DFT results

formula, case, method, remark, "formation energy at the most stable site (charge -1, as a hydroxyl beside two trapped electrons) [eV]"
interstitial H in amorphous In-Si oxide (In:Si = 14:1), "152-atom sample no. 6, Fermi level at the conduction band minimum, against ½H2", r2SCAN, a learned potential made the glass; not checked against measurements; the trap may ionise in a larger cell; includes a lasting rearrangement of the glass, 0.51